First-principles data

## the gas-phase dissociative electron attachment e⁻ + PdCl2(PMe3) → PdCl(PMe3)⁻ + Cl
B2GP-PLYP-D3(BJ)//ωB97X-D3(BJ) results
remark: not checked against measurements
thermodynamic threshold energy at 0 K: 0.87 eV

## methylated a-SiO2 representing SiOCH, with surface densities of 2.8 nm⁻² for Si-CH3 and 1.4 nm⁻² for OH, reaction phenol → OPh* + H* (by O-H scission, opening one of the surface's Si-O bonds), slab cell with a surface area of 1.45 nm²
ωB97M-V//r2SCAN+rVV10 results
remark: not checked against measurements; one patch of a glass that a learned potential made; the slab may have a lower form
adsorbed-product state energy with respect to the isolated reactants: -0.92 eV

## Mo-for-Cu substitution in amorphous Cu50Ta50, averaged over the different sites
PBEsol on r2SCAN geometries results
remark: not checked against measurements; a learned potential made the glass; some hops differ from the host atom's; only 2 sites gave a value; sites were chosen for an easy hop of the host's atom
defect-pair binding energy with a neighbouring V_Cu (positive: attractive, negative: repulsive): 0.33 eV

## a single Cu adatom on Mo(110) with Co in a quarter of its top layer
DFT (PBEsol) results
remark: the same calculation in r2SCAN+rVV10 missed its lab check on metal adatoms; the added element's arrangement is assumed
atomic adsorption energy with respect to the isolated atom (negative means binding): -3.919 eV

## Si2ON2 (Cmc21), P on N's site, in the growth that favours it most, with chemical potentials relative to the elements of -0.11 eV for P and -2.11 eV for N
r2SCAN with HSE06 band edges results
remark: not converged with the cell's size; not checked against measurements
E_form at the VBM (q = +1): 1.27 eV
E_form at the VBM (q = 0): 2.20 eV
E_form at the VBM (q = -1): 8.37 eV
E_form at the VBM (q = -2): 13.79 eV
ΔH_f (E_F = E_VBM + E_g/2): 2.20 eV

## Si(001)-(2×1) with no spectator adsorbates around the reaction site, reaction CH(CH3)2* → H* + C3H6(g) (β-hydride elimination; the group's β H atom goes to a surface Si atom that is two bonds from its site) at the two atoms of one dimer (Si-CH(CH3)2 and Si-H), lateral cell area of 2.36 nm²
rev-vdW-DF2//r2SCAN+rVV10 results
remark: not checked against measurements; a state with two lone dangling bonds may have a lower, spin-polarized form
activation barrier: 1.67 eV
reverse barrier height with respect to the products in their adsorbed state: 0.66 eV
effective energy barrier including the desorption step (largest climb from any state to any later state): 1.89 eV

## low-density amorphous InGaZnO4 (5.53 g/cm³), O atom (bonded to 2 Ga and 1 Zn; 3.76 Å from the defect) at an O vacancy (charge 0; the missing O was bonded to 1 Ga and 3 Zn; nearest metals Zn at 1.7 Å, Ga at 1.8 Å, Zn at 2.2 Å, Zn at 3.3 Å and Zn at 3.5 Å)
HSE06 on r2SCAN geometries results
remark: such values missed their lab check; a learned potential made the glass
¹⁷O quadrupole coupling constant (C_Q): 5.76 MHz

## monoclinic ZrO2 (P21/c), interstitial F next to interstitial H, charge +1, spin 1/2, about C1 symmetry, nucleus: Zr with 7 O at 2.05 to 2.28 Å, 4.29 Å from the atom with the most spin
hybrid DFT (HSE06) results
remark: the isotropic part is numerically unsure by about 3 MHz; the isotropic part lacks core polarization
isotropic ⁹¹Zr HFCC: -9.37 MHz

## wurtzite GaN with Sr on 4.17% of the cation sites and Zr on 4.17% of the cation sites, stress-free, one quasi-random Ga44Sr2Zr2N48 cell
hybrid DFT (HSE06) results
remark: not checked against measurements
static dielectric tensor component ε_11 = ε_22 at constant strain (3 ∥ c): 9.86
ε_∥(0) for E ∥ c at fixed strain: 11.42

## gas-phase abstraction Ni(tmeda)Cl2 + H → Ni(tmeda)Cl + HCl, tmeda: tetramethylethylenediamine
r2SCAN-D4//ωB97X-D3(BJ) results
remark: the same calculation in ωB97M-V missed its lab check on transition metals' reaction enthalpies
ΔH_r(T = 298 K): -61.3 kJ/mol

## the reaction CH2C(O)CHC(CH2)O* → CH2C(O)CHC(CH)O* + H* on Rh(211)
optB88-vdW//rev-vdW-DF2 results
remark: the same calculation in rev-vdW-DF2 missed its lab check
activation barrier relative to the adsorbed reactant: 0.69 eV

## amorphous mixed oxide of indium, gallium and zinc in the atomic proportions 1:3:2, Zn atom (bonded to 4 O at 1.94 to 2.03 Å), melt-quench model no. 5, without defects
HSE06 on r2SCAN geometries results
remark: such values missed their lab check; a learned potential made the glass
zinc-67 quadrupolar coupling C_Q: -14.5 MHz

## O_i in a-Ga-Zn-O (Ga:Zn = 5:1), at a site where it rests at charge 0 as a peroxide ion, with O bonded to Ga at 1.94 Å, Ga at 2.27 Å, and O bonded to Ga at 1.92 Å, Zn at 2.25 Å, Ga at 2.32 Å
HISS results
remark: a learned potential made the glass; not checked against measurements, and a related check on crystals missed; a single hole may be bound too weakly; one site in one model
U_eff: 0.22 eV

## Ag_5 on clean monoclinic HfO2(-111), putative global minimum, unreacted with the surface
DFT (PBEsol) results
remark: the same calculation in r2SCAN+rVV10 missed its lab check
energy gain per atom on clustering of isolated adatoms (positive if clustering is favorable): 1.12 eV
energy required to detach a single atom from the cluster onto the bare surface as an isolated adatom: 1.16 eV
energy per atom relative to the bulk metal: 1.20 eV
cluster binding energy per atom with respect to atoms in vacuum (> 0 if bound): 1.89 eV
reaction energy for dissociation into adsorbed fragments of 3 and 2 atoms: 0.96 eV

## bare Ru(0001), (cyclopentadienyl)trimethoxohafnium adsorbed on a full inhibitor layer of (dimethylamino)trimethylsilane (bound by SiMe3(NMe2) → SiC5H14N* + ½ H2; 1.9 per nm²), less one molecule per cell,, 1.57 nm² cell
transition-state theory on rev-vdW-DF2//r2SCAN+rVV10 results
remark: not checked against measurements; with estimated vibrations
Arrhenius E_a for molecular desorption at 250 °C: 1.93 eV
log10 of the rate coefficient for molecular desorption in s⁻¹ at 150 °C: 0.0
log10 of the rate coefficient for molecular desorption in s⁻¹ at 250 °C: 4.5
log10 of the rate coefficient for molecular desorption in s⁻¹ at 350 °C: 7.4

## COH(a) → OH(a) + C(a) on a tetragonal WSi2(112) slab terminated by Si
r2SCAN+rVV10//rev-vdW-DF2 results
remark: not checked against measurements; the surface itself rearranges
reaction energy with each species adsorbed separately: -1.24 eV

## amorphous mixed oxide of indium, gallium and zinc in the atomic proportions 4:2:3, metal with a share of the trapped electrons at interstitial H (charge -1; with two electrons trapped on metals)
LAK ΔSCF on r2SCAN geometries results
remark: not checked against measurements; a learned potential made the glass; without the cell's charged background, about 0.2 eV higher per unit of positive charge; most sites may ionize in a larger cell; some sites include a lasting rearrangement of the glass; most sites are probably less stable than at charge +1
Zn 2p ⟨ΔE_b⟩ over 5 Zn sites (zero at the mean Zn binding energy of the film without defects): -0.15 eV
minimum Zn 2p core-level binding-energy shift over 5 Zn sites (relative to the Zn mean in the defect-free film): -0.48 eV
shift in Zn 2p core-electron binding energy (ΔCEBE) from the Zn average of the film without defects, maximum of 5 zinc sites: 0.32 eV

## extra cobalt atom in porous organosilicate glass (SiCOH) with a 2:3 methyl-to-Si ratio, +1 charge state, average over supercells
DFT (r2SCAN) results
remark: the glass is a bond-switching model; a saddle is unconfirmed
q_Bader(Co) at the migration saddle: 0.80 e
net spin moment at the transition state of migration: 2 μB
NN distance of Co (migration transition state, TS): 1.76 angstrom
deformation energy of the glass at the diffusion transition state: 0.84 eV

## perovskite SrTiO3 with 5 Ba for Sr in 8 formula units, one quasi-random cell, stress-free, space group Cm, pseudocubic axes a ≤ b ≤ c, single domain at 0 K and fixed strain
r2SCAN+rVV10 with PBEsol's Born charges and ε∞ results
remark: this method missed its lab check; functionals disagree over twofold along one direction; the cell is polar, so this may be a frozen ferroelectric's response; omits the quantum motion that keeps real SrTiO3 non-polar
lowest principal value of the static dielectric constant κ: 48.2
middle principal value of the diagonalised static permittivity tensor: 101
maximum principal static relative permittivity: 103

## β-Si3N4(0001) surface with 6.0 NH2 and 6.0 NH groups per nm², C atom (in C7H13HfN2; bonded to H, 2 C and Hf; one of 5 alike) of the adsorbed product of the step N-Hf(C5H5)(NMe2)2* + NH3 → N-Hf(C5H5)(NH2)(NMe2)* + HNMe2 (earlier: HfCp(NMe2)3 binds at N-H and loses NMe2 as HNMe2), at a coverage of 0.67/nm²
r2SCAN ΔSCF on r2SCAN+rVV10 geometries results
remark: not checked against measurements; the product may have lower forms
carbon 1s core-electron binding energy shift (ΔCEBE) relative to C bonded to H, 2 C and Hf in tris(dimethylamino)cyclopentadienyl hafnium vapor: -0.93 eV
initial-state part of the C 1s shift (relative to C bonded to H, 2 C and Hf in gaseous HfCp(NMe2)3): -0.22 eV
final-state (screening) part of the C 1s shift (relative to C bonded to H, 2 C and Hf in gaseous HfCp(NMe2)3): -0.71 eV

## amorphous In-Ga oxide (In:Ga = 1:1), O atom (bonded to 3 In and 1 Ga at 1.89 to 2.30 Å), defect-free, quenched sample 3
HSE06 on r2SCAN geometries results
remark: such values missed their lab check; a learned potential made the glass
¹⁷O quadrupole coupling constant (C_Q): 2.63 MHz

## reaction Hacac* → acac* + H* on Sc/Si-terminated ScSi(010) (axes c < a < b), Hacac: acetylacetone (enol), acac: acetylacetonate
RPBE//rev-vdW-DF2 results
remark: not checked against measurements; the program warned about an electronic state
reaction energy with each species adsorbed separately: -0.81 eV

## fluorinated ZnO(10-10) (wurtzite, rearranged, with F) following O → 2 F substitution at 0.7 sites/nm², A = 1.34 nm² per surface cell
rev-vdW-DF2//r2SCAN+rVV10 results
remark: a rebuilt layer, which a real surface needn't reach
change in the vacuum level from the unmodified surface, with potentials aligned deep in the slab: -0.16 eV

## gas-phase dissociative ionization e⁻ + GeHMe3 → GeHMe2⁺ + CH3 + 2 e⁻
CCSD(T)//ωB97X-D3(BJ) results
remark: not checked against measurements
thermodynamic threshold energy at 0 K: 10.21 eV

## gas-phase electron-impact dissociative ionization e + IrCl3(OH) → IrCl2(OH)⁺ + Cl + 2e
r2SCAN-D4//ωB97X-D3(BJ) results
remark: not checked against measurements
thermodynamic threshold energy at 0 K: 11.61 eV

## amorphous In-Zn oxide (In:Zn = 1:5), Zn atom (with a share of the trapped electrons; neighbours O at 1.92 and 2.03 Å; H at 2.01 Å; nearest metal Zn at 2.44 Å; 2.01 Å from the defect) at an O vacancy holding one H (charge -1; as H on metal; the missing O was bonded to 4 Zn; nearest metals Zn at 1.8 Å, Zn at 1.9 Å, Zn at 2.1 Å, Zn at 2.7 Å and Zn at 3.1 Å)
HSE06 on r2SCAN geometries results
remark: such values missed their lab check; a learned potential made the glass; it may ionize in a larger cell; metals trap two of the electrons, and in HSE06 such forms are almost never as stable as charge +1
zinc-67 quadrupolar coupling C_Q: 27.6 MHz
η_Q: 0.74

## free-standing rs-MgO(100) (bulk space group Fm-3m, thickness of 8 cation layers), 2 by 2 cell, each surface having taken up 1 NH3 for every 35 Å²
r2SCAN+rVV10 results
remark: not checked against measurements
E_surf (mean of both faces, relative to the crystal and free NH3 at 0 K): 1.0 J m-2
energy relative to the bulk rock salt (Fm-3m) phase and free NH3 at 0 K: 137.6 meV per cation

## zinc-blende gallium phosphide, gallium–phosphorus divacancy, ground-state structure at each charge state q
hybrid DFT (HSE06) results
remark: not checked against measurements
change in defect formation energy at -1.5% volumetric strain under hydrostatic deformation, charge state -2, Fermi level at the VBM: -193 meV
change in defect formation energy at +1.5% volumetric strain under hydrostatic deformation, charge state -2, Fermi level at the VBM: 158 meV
change in defect formation energy at -2% biaxial strain in the (001) plane, most favorable orientation, charge state -2, Fermi level at the VBM: -644 meV
change in defect formation energy at +2% biaxial strain in the (001) plane, most favorable orientation, charge state -2, Fermi level at the VBM: -149 meV
formation enthalpy change of the defect in charge state -2 with uniaxial loading along [110] to -1% strain, preferred orientation, Fermi energy at the valence-band edge: -275 meV
formation enthalpy change of the defect in charge state -2 with uniaxial loading along [110] to +1% strain, preferred orientation, Fermi energy at the valence-band edge: -30 meV

## Co interstitial in a-Al2O3, +2 charge state, average over supercells
DFT (r2SCAN) results
remark: not checked against measurements; a learned potential made the glass
E_m for migration 10 Å away from the lowest-energy site: 2.75 eV

## tetragonal P42/nmc ZrO2 with Zn substituting 3.12% of the cation sites and charge-compensating vacancies on 1.56% of the O sites, fully relaxed, single Zr31ZnO63 SQS
DFT (PBEsol) results
remark: not checked against measurements
average high-frequency dielectric constant ε_∞: 5.53

## gas-phase reaction AlMe2(GeH3) → AlMe2 + GeH3
CCSD(T)//PBE0-D3(BJ) results
remark: not checked against measurements
DH_298 (bond dissociation enthalpy): 294.3 kJ/mol

## Ru2Al3 (I4/mmm, No. 139), Ni-on-Ru substitution
r2SCAN + defect scattering theory results
remark: not checked against measurements
Tr(Δρ_0)/(3c) (c → 0): 8.79 μΩ cm per at.%
residual resistivity increase per at.% of defects along [100], dilute limit: 4.62 μΩ cm per at.%
dilute-limit defect resistivity per at.% for current along c: 17.1 μΩ cm per at.%